Relaxed structures from a DFT study of interstitial H in amorphous In-Sn oxide (In:Sn = 1:1)

They can include metastable forms and reference structures, such as a clean host or a free molecule. Learned potentials proposed many of the starting structures, and made any amorphous part.

A periodic cell (HIn28O98Sn28, charge +1), relaxed in r2SCAN:
155
Lattice="12.6706 0 0 0 12.6706 0 0 0 12.6706" pbc="T T T"
O 1.433 1.77 0.037
O 4.003 3.687 0.202
In 12.555 6.653 0.167
O 11.125 10.028 0.249
In 0.578 10.287 0.229
In 1.85 3.821 0.265
O 8.601 4.033 0.329
O 8.972 11.461 0.436
O 6.789 0.983 0.518
O 10.717 2.306 0.478
Sn 2.996 7.593 0.574
In 8.709 1.779 0.698
O 12.515 4.55 0.715
O 2.135 11.57 0.661
O 1.111 8.263 0.828
O 6.332 9.48 0.944
O 4.821 11.815 0.938
In 4.845 1.609 1.128
In 7.009 11.591 1.195
Sn 6.382 7.488 1.329
In 9.819 8.004 1.317
O 11.956 0.005 1.487
O 6.257 5.392 1.559
O 3.597 9.299 1.727
O 11.563 7.337 1.946
Sn 10.512 11.266 1.858
Sn 4.415 4.654 1.962
O 3.401 6.383 2.081
O 8.179 6.961 2.056
Sn 8.085 4.662 2.208
O 0.105 10.254 2.35
Sn 3.336 11.54 2.296
O 9.552 0.485 2.395
O 2.425 3.888 2.373
O 3.323 0.877 2.473
O 12.637 2.426 2.501
O 8.142 2.682 2.569
O 5.344 2.998 2.61
O 9.628 9.68 2.658
Sn 12.378 4.357 2.858
O 0.707 6.067 2.998
In 0.419 8.223 3.009
O 10.429 4.67 3.092
O 7.011 12.503 3.141
O 5.694 7.757 3.232
Sn 11.406 1.095 3.329
O 4.935 10.746 3.438
In 2.15 2.199 3.713
Sn 4.093 8.907 3.704
O 11.124 11.747 3.855
Sn 8.352 1.248 4.047
Sn 2.401 5.784 3.973
O 2.409 7.895 3.964
O 2.378 10.894 3.958
O 4.26 5.099 4.068
O 7.787 5.225 4.09
Sn 0.391 11.17 4.132
In 7.474 7.388 4.311
O 0.607 0.685 4.398
O 0.926 3.877 4.577
Sn 6.481 11.227 4.636
O 10.185 1.842 4.682
In 5.441 3.437 4.672
O 12.221 9.223 4.724
In 9.811 9.466 4.724
O 7.626 9.6 4.652
O 9.514 7.398 4.78
In 9.816 5.343 4.978
O 3.691 2.396 5.21
O 7.299 2.52 5.24
O 7.984 12.385 5.538
O 4.626 9.344 5.642
O 1.555 6.153 5.774
O 0.276 11.377 6.143
O 5.391 11.97 6.204
O 6.891 7.29 6.315
O 11.233 4.901 6.472
In 0.731 0.685 6.6
O 5.708 4.272 6.576
O 1.873 9.191 6.563
In 0.609 4.443 6.692
O 8.643 4.857 6.717
Sn 12.477 9.516 6.74
O 10.412 9.745 6.675
In 3.325 10.823 6.738
O 2.748 0.118 6.751
In 4.116 1.608 7.096
Sn 7.407 3.24 7.193
O 4.136 7.007 7.245
Sn 5.565 8.527 7.241
Sn 2.126 7.339 7.301
O 1.217 2.529 7.411
Sn 7.057 12.42 7.379
O 6.291 1.623 7.584
O 6.946 10.158 7.7
Sn 7.697 6.279 7.844
O 12.644 7.781 7.808
In 4.287 4.962 7.95
O 2.081 5.414 8.138
O 9.277 2.756 8.171
O 8.916 12.481 8.249
Sn 10.332 4.539 8.299
O 12.157 0.591 8.447
O 4.372 9.763 8.394
In 9.812 10.615 8.431
O 3.885 2.999 8.605
O 2.005 10.93 8.63
O 9.515 6.482 8.673
O 11.989 10.323 8.67
O 12.242 4.102 8.763
O 7.074 4.593 8.779
O 6.473 7.524 8.825
O 6.175 12.319 9.221
O 2.175 7.905 9.324
Sn 0.639 2.475 9.408
Sn 0.489 11.838 9.525
In 9.926 1.21 9.552
Sn 12.509 8.435 9.738
Sn 6.508 10.412 9.706
O 1.739 0.801 9.896
Sn 2.939 9.694 9.914
O 8.457 9.996 9.908
O 4.207 5.468 10.072
In 1.964 5.808 10.214
O 9.815 4.459 10.351
O 10.639 8.701 10.388
O 10.337 11.797 10.52
O 11.738 2.062 10.7
In 4.142 3.26 10.697
O 1.859 3.666 10.652
O 0.058 6.704 10.683
In 5.647 6.891 10.678
O 5.543 9.036 10.738
O 6.152 2.87 10.793
In 7.784 4.025 10.824
In 9.369 6.981 10.804
O 0.888 9.846 10.773
O 3.766 11.246 10.91
In 6.47 0.806 11.023
H 11.205 11.904 11
O 8.55 1.658 11.09
O 7.483 6.107 11.187
O 12.668 12.133 11.526
Sn 9.544 10.16 11.605
O 6.524 11.334 11.613
In 2.624 0.199 11.74
O 4.338 1.304 11.725
O 3.237 8.939 11.8
In 10.648 4.189 12.259
O 2.071 5.969 12.341
O 8.703 8.486 12.301
O 10.483 6.285 12.424
Sn 4.842 10.17 12.35
Sn 12.242 1.197 12.551
O 4.957 7.136 12.668

A periodic cell (HIn28O98Sn28, charge +1), relaxed in HSE06:
155
Lattice="12.6706 0 0 0 12.6706 0 0 0 12.6706" pbc="T T T"
O 4.959 7.131 0.015
O 3.975 3.689 0.19
In 1.813 3.803 0.22
In 12.556 6.661 0.153
O 11.146 10.072 0.233
In 0.589 10.287 0.222
O 10.703 2.307 0.392
O 8.563 4.054 0.362
O 6.78 0.983 0.538
O 8.966 11.428 0.451
Sn 2.994 7.592 0.588
In 8.699 1.794 0.707
O 12.502 4.566 0.716
O 2.144 11.565 0.653
O 1.118 8.267 0.821
O 4.834 11.785 0.939
O 6.328 9.473 0.951
In 4.839 1.615 1.124
In 7.01 11.591 1.193
In 9.779 8.002 1.343
O 11.928 0.024 1.433
Sn 6.302 7.504 1.407
O 6.176 5.406 1.623
O 3.604 9.281 1.758
Sn 10.522 11.275 1.845
O 11.556 7.371 1.9
Sn 4.329 4.638 1.964
O 8.119 6.982 2.043
O 3.381 6.386 2.096
Sn 7.974 4.65 2.211
O 2.369 3.843 2.304
O 0.113 10.265 2.341
Sn 3.35 11.53 2.278
O 9.555 0.504 2.376
O 3.329 0.865 2.444
O 12.623 2.437 2.53
O 8.122 2.683 2.572
O 5.307 3.011 2.601
O 9.684 9.684 2.675
Sn 12.43 4.37 2.858
O 0.711 6.101 2.997
In 0.399 8.241 2.989
O 7.045 12.473 3.145
O 10.514 4.667 3.153
Sn 11.396 1.105 3.31
O 5.67 7.779 3.302
O 4.933 10.754 3.47
In 2.147 2.197 3.679
Sn 4.063 8.941 3.745
O 11.16 11.78 3.815
O 2.378 10.892 3.914
Sn 8.347 1.245 4.043
Sn 2.364 5.829 4.025
O 2.394 7.914 3.98
O 4.163 5.038 4.066
O 7.82 5.249 4.076
Sn 0.404 11.179 4.114
In 7.475 7.394 4.34
O 0.632 0.696 4.383
O 0.995 3.94 4.564
Sn 6.502 11.22 4.64
O 10.17 1.814 4.667
In 5.382 3.398 4.666
O 12.233 9.239 4.723
In 9.829 9.447 4.739
O 7.651 9.604 4.655
O 9.512 7.396 4.786
In 9.834 5.345 4.981
O 3.679 2.321 5.191
O 7.271 2.524 5.21
O 7.976 12.403 5.543
O 4.612 9.332 5.679
O 1.52 6.193 5.812
O 0.318 11.382 6.113
O 5.431 11.922 6.217
O 6.902 7.293 6.341
O 11.22 4.888 6.501
In 0.804 0.693 6.56
O 5.658 4.234 6.561
O 1.889 9.201 6.592
In 0.601 4.46 6.701
O 8.623 4.855 6.702
Sn 12.505 9.543 6.737
O 10.444 9.78 6.677
O 2.798 0.105 6.805
In 3.361 10.814 6.799
In 4.112 1.638 7.113
Sn 7.384 3.243 7.154
O 4.134 6.999 7.244
Sn 2.134 7.355 7.329
Sn 5.564 8.515 7.268
O 1.243 2.556 7.383
Sn 7.063 12.42 7.381
O 6.289 1.615 7.553
O 6.929 10.134 7.731
O 12.657 7.827 7.823
Sn 7.695 6.258 7.855
In 4.289 4.975 7.969
O 2.083 5.428 8.148
O 9.242 2.752 8.16
O 8.925 12.486 8.246
Sn 10.322 4.5 8.314
O 12.273 0.592 8.36
O 4.366 9.73 8.427
In 9.855 10.645 8.441
O 3.907 3.016 8.619
O 7.052 4.568 8.746
O 9.498 6.42 8.707
O 12.018 10.354 8.673
O 2.03 10.922 8.661
O 12.227 4.062 8.758
O 6.456 7.482 8.826
O 6.217 12.321 9.232
O 2.201 7.895 9.335
Sn 0.641 2.451 9.367
Sn 0.526 11.871 9.487
In 9.856 1.233 9.58
Sn 12.516 8.448 9.743
Sn 6.543 10.42 9.72
O 1.766 0.818 9.899
Sn 2.934 9.681 9.943
O 8.489 10.032 9.911
O 4.218 5.475 10.083
In 1.967 5.81 10.22
O 9.81 4.35 10.364
O 10.647 8.715 10.361
O 10.347 11.81 10.518
O 11.721 1.945 10.605
O 1.841 3.665 10.63
In 4.143 3.27 10.704
O 0.073 6.722 10.682
In 5.655 6.897 10.702
O 5.602 9.038 10.75
O 6.147 2.876 10.825
In 7.77 4.032 10.794
In 9.364 7.019 10.806
O 0.915 9.798 10.79
O 3.765 11.23 10.927
In 6.454 0.809 11.044
H 11.233 11.895 10.954
O 8.509 1.627 11.117
O 7.501 6.101 11.135
O 0.027 12.108 11.474
Sn 9.575 10.174 11.605
O 6.524 11.343 11.618
In 2.623 0.197 11.739
O 4.33 1.305 11.736
O 3.29 8.921 11.81
In 10.598 4.228 12.309
O 2.07 5.974 12.34
O 8.749 8.506 12.293
Sn 4.87 10.166 12.338
O 10.485 6.297 12.389
Sn 12.21 1.17 12.476
O 1.382 1.762 12.662

A periodic cell (HIn28O98Sn28, charge +1), relaxed in r2SCAN:
155
Lattice="12.6706 0 0 0 12.6706 0 0 0 12.6706" pbc="T T T"
Sn 12.405 1.357 0.181
O 1.658 1.835 0.196
O 4.053 3.707 0.212
O 8.635 3.974 0.223
In 12.559 6.656 0.152
O 11.174 10.057 0.319
In 0.641 10.331 0.348
O 8.97 11.492 0.317
O 6.77 1.02 0.409
O 10.634 2.214 0.44
In 1.911 3.916 0.352
Sn 3.015 7.639 0.512
O 2.287 11.548 0.649
In 8.684 1.756 0.668
O 12.579 4.571 0.752
O 1.124 8.248 0.828
O 6.303 9.48 0.812
O 4.852 11.807 0.924
In 4.804 1.562 1.137
Sn 6.542 7.49 1.147
In 7.004 11.561 1.08
In 9.899 8.011 1.31
O 6.371 5.379 1.41
O 11.994 12.6 1.554
O 3.588 9.284 1.706
Sn 10.429 11.329 1.818
Sn 4.561 4.696 1.932
O 3.43 6.379 2.011
O 8.278 6.911 1.982
O 11.625 7.344 1.965
Sn 8.215 4.678 2.138
O 12.515 2.386 2.283
Sn 3.374 11.497 2.341
O 9.56 0.471 2.386
O 8.146 2.691 2.515
O 2.49 3.934 2.521
O 0.483 10.236 2.465
O 3.416 0.828 2.587
O 5.356 2.982 2.592
O 9.58 9.702 2.576
Sn 12.346 4.305 2.849
O 10.385 4.68 3.004
In 0.503 8.198 3.038
O 7.04 12.499 3.016
O 0.682 6.014 3.14
O 5.829 7.708 3.063
Sn 11.475 1.028 3.382
O 5.005 10.646 3.367
Sn 4.222 8.763 3.583
In 2.161 2.127 3.782
O 11.128 11.635 3.844
Sn 2.506 5.751 3.876
Sn 8.378 1.263 3.984
O 4.436 5.205 4.005
O 7.808 5.215 4.03
O 2.499 7.842 3.991
O 0.673 0.588 4.135
O 2.525 10.944 4.17
Sn 0.466 11.218 4.213
In 7.509 7.369 4.284
O 0.652 3.573 4.546
Sn 6.594 11.189 4.483
O 10.2 1.856 4.629
In 5.473 3.486 4.65
In 9.892 9.482 4.621
O 7.697 9.564 4.606
O 9.558 7.403 4.696
O 12.271 9.229 4.73
In 9.838 5.355 4.924
O 7.305 2.515 5.186
O 3.686 2.504 5.251
O 8.003 12.406 5.449
O 4.712 9.185 5.516
O 1.752 5.875 5.749
O 5.458 11.856 6.022
O 0.285 11.451 6.24
O 6.874 7.287 6.288
In 3.441 10.765 6.263
O 11.244 4.896 6.408
In 0.584 4.238 6.613
O 5.755 4.304 6.584
O 1.855 9.21 6.606
O 10.382 9.744 6.584
O 8.658 4.855 6.666
Sn 12.456 9.535 6.735
O 2.988 0.012 6.84
In 4.103 1.687 7.116
Sn 7.465 3.213 7.113
Sn 2.036 7.29 7.222
Sn 5.506 8.511 7.24
O 4.067 7.034 7.262
Sn 6.999 12.384 7.272
O 6.297 1.615 7.536
O 1.212 2.401 7.502
In 1.09 0.286 7.551
O 12.612 7.696 7.69
O 6.899 10.094 7.69
Sn 7.675 6.246 7.798
In 4.253 5.017 7.913
O 9.306 2.704 8.069
Sn 10.326 4.534 8.225
O 2.059 5.437 8.173
O 4.175 9.842 8.211
O 8.826 12.345 8.16
In 9.663 10.445 8.349
O 4.029 3.067 8.619
O 9.482 6.485 8.634
O 11.829 10.089 8.638
O 12.231 4.094 8.679
O 7.172 4.514 8.773
O 6.417 7.456 8.781
O 11.971 0.618 8.881
O 1.521 11.25 8.901
O 6.149 12.296 9.142
O 2.017 8.049 9.281
In 9.842 1.053 9.403
Sn 0.659 2.615 9.539
H 6.048 3.006 9.519
Sn 12.483 8.311 9.681
Sn 6.527 10.409 9.688
O 1.944 1.12 9.773
Sn 2.784 9.881 9.757
O 8.434 9.874 9.927
Sn 12.469 11.579 9.97
O 4.214 5.484 10.055
In 2.025 5.903 10.22
O 9.844 4.472 10.271
O 10.452 11.613 10.376
O 6.078 2.897 10.488
O 10.654 8.562 10.47
In 5.626 6.911 10.643
O 5.456 9.063 10.629
In 3.946 3.216 10.725
O 1.897 3.817 10.73
O 0.059 6.611 10.66
In 7.864 4.018 10.837
In 9.384 6.894 10.823
O 3.725 11.314 10.803
O 8.466 1.672 10.9
O 0.608 9.814 10.877
In 6.403 0.75 10.963
O 12.045 2.488 11.09
O 7.458 6.096 11.196
O 6.475 11.341 11.549
In 2.518 0.236 11.605
Sn 9.653 10.12 11.565
O 4.354 1.307 11.692
O 3.147 9.011 11.707
O 0.308 12.352 11.739
In 10.806 4.061 12.117
O 2.105 6.019 12.337
O 8.736 8.475 12.328
Sn 4.75 10.209 12.265
O 10.517 6.167 12.427
O 4.97 7.176 12.621

A periodic cell (HIn28O98Sn28, charge +1), relaxed in HSE06:
155
Lattice="12.6706 0 0 0 12.6706 0 0 0 12.6706" pbc="T T T"
In 12.557 6.654 0.131
Sn 12.4 1.359 0.18
O 10.552 2.066 0.15
O 4.03 3.707 0.228
O 1.657 1.824 0.251
In 1.89 3.905 0.331
O 8.639 3.972 0.256
O 11.198 10.09 0.316
O 8.969 11.439 0.333
O 6.785 1.023 0.403
In 0.655 10.329 0.356
Sn 3.013 7.642 0.531
In 8.668 1.783 0.746
O 2.29 11.545 0.658
O 12.587 4.589 0.772
O 1.125 8.243 0.827
O 6.307 9.459 0.809
O 4.864 11.776 0.922
In 4.812 1.555 1.13
In 7.009 11.556 1.066
Sn 6.457 7.49 1.245
In 9.87 8.037 1.35
O 6.334 5.384 1.47
O 11.984 12.607 1.544
O 3.584 9.263 1.746
Sn 10.435 11.345 1.809
Sn 4.522 4.675 1.946
O 8.24 6.931 1.948
O 11.614 7.358 1.914
O 3.416 6.365 2.019
Sn 8.2 4.704 2.147
O 12.302 2.417 2.203
Sn 3.388 11.487 2.333
O 9.559 0.483 2.387
O 2.449 3.925 2.524
O 0.492 10.23 2.469
O 3.442 0.81 2.576
O 8.149 2.718 2.558
O 5.327 2.97 2.593
O 9.634 9.72 2.603
Sn 12.323 4.313 2.84
O 10.376 4.715 3.019
In 0.474 8.2 3.029
O 7.063 12.478 3.007
O 5.794 7.725 3.142
O 0.642 6.02 3.188
Sn 11.466 1.024 3.384
O 4.999 10.643 3.386
Sn 4.178 8.788 3.633
In 2.195 2.118 3.774
O 11.153 11.656 3.833
Sn 2.479 5.758 3.877
Sn 8.376 1.262 4.003
O 4.384 5.161 4.005
O 7.817 5.265 4.022
O 2.474 7.83 3.996
O 0.688 0.603 4.056
O 2.533 10.948 4.159
Sn 0.48 11.232 4.196
In 7.492 7.392 4.34
O 0.609 3.526 4.504
Sn 6.595 11.194 4.475
O 10.193 1.817 4.642
In 9.897 9.488 4.645
O 7.706 9.583 4.601
In 5.437 3.461 4.653
O 9.546 7.423 4.691
O 12.276 9.249 4.729
In 9.819 5.381 4.927
O 7.285 2.527 5.169
O 3.684 2.454 5.251
O 7.974 12.424 5.444
O 4.686 9.181 5.55
O 1.757 5.829 5.768
O 5.473 11.819 6.026
O 0.331 11.469 6.224
O 6.877 7.294 6.331
In 3.442 10.771 6.294
O 11.215 4.88 6.394
In 0.544 4.203 6.567
O 5.713 4.272 6.584
O 1.86 9.199 6.598
O 10.41 9.763 6.593
O 8.629 4.866 6.656
Sn 12.482 9.557 6.724
O 3.01 0.013 6.885
In 4.106 1.701 7.136
Sn 7.444 3.211 7.089
Sn 2.028 7.284 7.225
O 4.054 7.032 7.254
Sn 5.485 8.503 7.273
Sn 6.988 12.367 7.271
O 6.294 1.595 7.502
O 1.221 2.407 7.496
In 1.109 0.297 7.587
O 12.628 7.724 7.686
O 6.858 10.064 7.719
Sn 7.663 6.223 7.829
In 4.244 5.029 7.931
O 9.297 2.686 7.979
O 8.823 12.297 8.126
Sn 10.311 4.495 8.203
O 2.073 5.474 8.208
O 4.145 9.831 8.225
In 9.716 10.436 8.378
O 4.03 3.079 8.632
O 12.224 4.069 8.63
O 11.874 10.111 8.626
O 9.469 6.423 8.659
O 7.17 4.47 8.752
O 6.387 7.413 8.788
O 11.943 0.628 8.903
O 1.524 11.277 8.923
O 6.177 12.284 9.146
In 9.799 1.05 9.323
O 2.018 8.086 9.281
Sn 0.708 2.671 9.535
H 6.072 3.08 9.557
Sn 12.514 8.334 9.671
Sn 6.563 10.409 9.702
O 1.924 1.135 9.78
Sn 2.777 9.901 9.77
O 8.458 9.883 9.932
Sn 12.473 11.602 9.979
O 4.245 5.51 10.066
O 9.864 4.335 10.225
In 2.068 5.944 10.24
O 10.672 8.569 10.412
O 10.466 11.584 10.363
O 6.075 2.937 10.519
O 5.493 9.066 10.633
In 3.977 3.246 10.741
O 1.959 3.848 10.716
O 0.108 6.655 10.662
In 5.666 6.909 10.68
O 8.405 1.664 10.768
In 7.902 3.988 10.827
In 9.407 6.911 10.824
O 3.71 11.313 10.824
O 0.619 9.836 10.879
In 6.413 0.762 10.951
O 7.503 6.064 11.131
O 12.226 2.617 11.16
O 6.472 11.351 11.549
In 2.516 0.256 11.614
Sn 9.697 10.115 11.563
O 4.362 1.317 11.696
O 3.181 9.005 11.724
O 0.319 12.378 11.732
In 10.831 4.025 12.079
Sn 4.771 10.206 12.248
O 2.116 6.025 12.348
O 10.553 6.104 12.349
O 8.821 8.472 12.308
O 4.971 7.17 12.641

A periodic cell (HIn28O98Sn28, charge -1), relaxed in r2SCAN:
155
Lattice="12.6706 0 0 0 12.6706 0 0 0 12.6706" pbc="T T T"
O 5.018 7.208 0.034
O 8.61 3.848 0.106
In 12.517 6.652 0.111
Sn 12.45 1.355 0.19
O 1.693 1.828 0.209
O 4.039 3.709 0.232
In 1.914 3.918 0.284
O 11.256 10.208 0.322
In 0.686 10.31 0.343
O 8.993 11.549 0.331
O 6.763 0.975 0.43
O 10.66 2.148 0.365
Sn 3.034 7.645 0.544
In 8.688 1.701 0.56
O 2.293 11.556 0.626
O 12.611 4.576 0.744
O 1.121 8.224 0.822
O 6.245 9.503 0.79
O 4.839 11.827 0.93
In 4.792 1.55 1.089
In 7.005 11.55 1.065
O 8.4 6.466 1.218
Sn 6.563 7.493 1.322
O 6.262 5.375 1.549
O 12.068 12.634 1.606
In 9.672 7.989 1.709
O 11.562 7.446 1.832
O 3.521 9.303 1.768
Sn 10.478 11.403 1.806
Sn 8.172 4.63 2.013
Sn 4.471 4.67 1.974
O 3.352 6.372 2.046
O 12.523 2.387 2.286
Sn 3.368 11.495 2.329
O 9.607 0.517 2.397
O 8.146 2.677 2.449
H 7.746 8.387 2.443
O 2.412 3.937 2.494
O 0.511 10.252 2.478
O 3.392 0.82 2.574
O 5.292 2.937 2.59
O 9.585 9.863 2.641
Sn 12.355 4.311 2.809
O 10.414 4.669 2.995
In 0.436 8.211 3.005
O 7.065 12.508 3.002
O 0.595 6.06 3.17
O 5.643 7.619 3.206
Sn 11.487 1.06 3.414
O 5.007 10.65 3.372
Sn 4.123 8.805 3.653
In 2.144 2.131 3.751
O 7.86 5.387 3.889
Sn 2.429 5.771 3.888
O 11.153 11.674 3.885
Sn 8.382 1.307 3.961
O 4.312 5.122 4.045
O 2.413 7.855 4.028
O 0.679 0.608 4.183
O 2.541 10.936 4.188
Sn 0.481 11.232 4.226
In 7.431 7.482 4.344
O 9.572 7.509 4.351
O 0.662 3.608 4.528
Sn 6.576 11.243 4.478
O 10.197 1.886 4.644
In 5.388 3.398 4.63
O 12.245 9.249 4.732
O 7.69 9.642 4.731
In 9.878 9.615 4.671
In 9.795 5.428 4.849
O 7.312 2.605 5.118
O 3.64 2.415 5.245
O 7.986 12.467 5.436
O 4.694 9.213 5.558
O 1.702 5.897 5.77
O 5.448 11.867 6.029
In 3.431 10.791 6.311
O 0.291 11.443 6.251
O 11.195 4.926 6.355
O 6.938 7.343 6.352
O 5.669 4.256 6.522
In 0.542 4.261 6.58
O 8.619 4.942 6.641
O 1.862 9.204 6.601
O 10.371 9.671 6.641
Sn 12.472 9.519 6.735
O 2.974 0.028 6.877
In 4.093 1.706 7.147
Sn 7.4 3.261 7.081
O 4.102 7.038 7.247
Sn 2.066 7.289 7.233
Sn 5.511 8.546 7.275
Sn 6.998 12.394 7.268
O 6.272 1.614 7.439
O 1.201 2.435 7.469
In 1.068 0.314 7.565
O 12.636 7.683 7.691
O 6.898 10.114 7.716
O 9.248 2.665 7.885
In 4.317 5.024 7.942
Sn 7.714 6.301 7.892
O 8.829 12.296 8.134
Sn 10.291 4.49 8.166
O 2.111 5.456 8.193
O 4.155 9.86 8.212
In 9.704 10.429 8.426
O 3.928 3.092 8.624
O 12.229 4.123 8.626
O 11.87 10.069 8.634
O 7.063 4.568 8.701
O 9.519 6.428 8.742
O 11.896 0.557 8.808
O 6.418 7.516 8.813
O 1.525 11.235 8.873
O 6.153 12.32 9.128
In 9.819 1.079 9.313
O 2.061 8.062 9.27
Sn 0.763 2.721 9.511
O 1.83 1.062 9.704
Sn 12.511 8.31 9.678
Sn 6.576 10.452 9.713
Sn 2.782 9.893 9.765
O 8.451 9.831 9.989
Sn 12.487 11.598 9.954
O 9.785 4.07 10.113
O 4.289 5.547 10.069
In 2.115 5.938 10.231
O 10.478 11.555 10.347
O 10.701 8.587 10.491
O 0.153 6.631 10.642
O 5.432 9.121 10.602
O 6.171 2.887 10.744
In 4.172 3.297 10.723
O 2.03 3.826 10.703
In 5.649 6.997 10.71
In 7.794 4.051 10.757
O 3.702 11.332 10.796
In 6.425 0.824 10.937
O 8.539 1.429 10.899
O 0.652 9.822 10.864
O 7.492 6.138 11.045
In 9.356 7.025 10.972
O 12.194 2.537 11.089
O 6.462 11.383 11.541
In 2.508 0.27 11.561
Sn 9.726 10.151 11.627
O 4.318 1.304 11.669
O 3.163 9.015 11.735
O 0.315 12.369 11.724
In 10.79 3.955 11.974
O 10.631 5.986 12.178
O 2.164 6.031 12.328
Sn 4.748 10.25 12.251
O 8.882 8.56 12.463

A periodic cell (HIn28O98Sn28, charge -1), relaxed in HSE06:
155
Lattice="12.6706 0 0 0 12.6706 0 0 0 12.6706" pbc="T T T"
O 5.034 7.215 0.046
O 8.602 3.86 0.117
In 12.53 6.648 0.114
Sn 12.441 1.365 0.185
O 1.68 1.83 0.226
O 10.621 2.087 0.222
O 4.025 3.712 0.243
In 1.907 3.915 0.277
O 11.264 10.215 0.311
O 8.98 11.474 0.347
O 6.765 0.971 0.433
In 0.689 10.305 0.357
In 8.671 1.73 0.578
Sn 3.045 7.651 0.56
O 2.279 11.557 0.643
O 12.63 4.599 0.764
O 1.131 8.22 0.829
O 6.252 9.5 0.785
O 4.838 11.801 0.925
In 4.791 1.551 1.087
In 6.999 11.55 1.058
O 8.37 6.482 1.23
Sn 6.542 7.502 1.361
O 6.239 5.382 1.581
In 9.68 7.988 1.645
O 12.037 12.637 1.58
O 11.563 7.441 1.823
O 3.523 9.292 1.796
Sn 10.472 11.393 1.803
Sn 8.142 4.644 2.012
Sn 4.45 4.663 1.98
O 3.349 6.365 2.053
O 12.409 2.406 2.232
Sn 3.375 11.487 2.324
O 9.59 0.51 2.375
O 8.149 2.693 2.457
O 2.394 3.928 2.5
H 7.756 8.393 2.453
O 0.506 10.242 2.485
O 3.408 0.809 2.561
O 5.273 2.939 2.591
O 9.671 9.814 2.653
Sn 12.356 4.315 2.811
O 10.431 4.685 3.015
In 0.424 8.211 3.007
O 7.076 12.488 2.999
O 0.591 6.061 3.206
O 5.645 7.641 3.235
Sn 11.475 1.052 3.388
O 5 10.651 3.392
In 2.167 2.122 3.745
Sn 4.117 8.814 3.676
O 7.868 5.404 3.874
Sn 2.425 5.785 3.898
O 11.167 11.691 3.864
Sn 8.373 1.303 3.954
O 4.286 5.101 4.043
O 2.415 7.851 4.034
O 0.681 0.617 4.111
O 2.537 10.954 4.177
Sn 0.483 11.246 4.214
In 7.436 7.488 4.367
O 0.639 3.571 4.507
O 9.556 7.493 4.457
Sn 6.579 11.242 4.476
O 10.184 1.852 4.623
In 5.371 3.391 4.631
O 12.259 9.262 4.739
In 9.889 9.574 4.685
O 7.705 9.655 4.713
In 9.784 5.419 4.852
O 7.294 2.602 5.106
O 3.649 2.381 5.239
O 7.958 12.486 5.431
O 4.672 9.213 5.578
O 1.712 5.861 5.792
O 5.46 11.842 6.032
O 0.336 11.46 6.24
In 3.429 10.799 6.321
O 11.169 4.891 6.354
O 6.917 7.344 6.362
In 0.504 4.231 6.546
O 5.64 4.232 6.532
O 8.594 4.93 6.627
O 1.865 9.198 6.605
O 10.404 9.718 6.641
Sn 12.494 9.545 6.732
O 2.991 0.032 6.919
Sn 7.387 3.255 7.064
In 4.103 1.718 7.152
O 4.085 7.039 7.248
Sn 2.055 7.287 7.242
Sn 5.49 8.541 7.293
Sn 6.993 12.385 7.264
O 6.274 1.603 7.423
O 1.19 2.446 7.479
In 1.085 0.327 7.605
O 12.648 7.71 7.695
O 6.859 10.097 7.731
O 9.234 2.664 7.873
Sn 7.694 6.28 7.882
In 4.302 5.033 7.956
O 8.826 12.272 8.111
Sn 10.276 4.471 8.159
O 2.122 5.49 8.231
O 4.132 9.855 8.22
In 9.742 10.435 8.436
O 3.942 3.096 8.63
O 12.215 4.115 8.61
O 11.903 10.084 8.631
O 7.072 4.543 8.686
O 9.5 6.393 8.716
O 11.875 0.541 8.817
O 6.395 7.48 8.804
O 1.528 11.261 8.905
O 6.182 12.32 9.131
In 9.792 1.066 9.279
O 2.057 8.093 9.277
Sn 0.787 2.769 9.516
O 1.813 1.094 9.717
Sn 12.532 8.329 9.676
Sn 6.596 10.458 9.715
Sn 2.778 9.909 9.772
O 8.465 9.856 9.978
Sn 12.486 11.607 9.967
O 9.777 4.059 10.105
O 4.312 5.561 10.077
In 2.145 5.97 10.254
O 10.7 8.582 10.434
O 10.488 11.533 10.35
O 5.464 9.124 10.599
In 4.183 3.309 10.73
O 2.064 3.852 10.7
In 7.795 4.049 10.747
O 0.188 6.675 10.663
In 5.676 7 10.726
O 6.172 2.894 10.785
O 3.687 11.328 10.817
In 6.429 0.83 10.939
O 8.519 1.416 10.858
In 9.386 7.005 10.931
O 0.652 9.837 10.874
O 7.519 6.133 11.007
O 12.271 2.621 11.122
O 6.454 11.391 11.535
In 2.5 0.281 11.57
Sn 9.743 10.137 11.616
O 4.312 1.31 11.68
O 3.195 9.01 11.746
O 0.32 12.397 11.714
In 10.789 3.949 11.954
O 10.652 5.975 12.146
Sn 4.768 10.245 12.236
O 2.187 6.04 12.338
O 8.922 8.533 12.417
